| formula | symmetry | theory | result |
|---|---|---|---|
| monoclinic lithium stannate | - | r2SCAN | average Bader volume of Li 3.1 Å³; average Bader volume of Sn 9.7 Å³; average Bader volume of O 14.6 Å³ |
| orthorhombic ZrPt4 | Imma, No. 74 | r2SCAN | average Bader volume of Zr 11.6 Å³; average Bader volume of Pt 17.5 Å³ |